DFT results

PBEsol run on rutile TiO₂ codoped with 1 Be_Ti and 2 Sb_Ti per 16 f.u., lowest arrangement found, stress-free, space group P1, the ideal rutile cell's axes a ≤ b (remark: the same calculation in PBEsol on the r2SCAN+rVV10 structure missed its lab check; the rutile cell is partly reconstructed; the rutile cell can't hold a distortion that may lower it) finished: optical permittivity along a = 6.24, optical permittivity along b = 6.23, optical permittivity along c = 7.40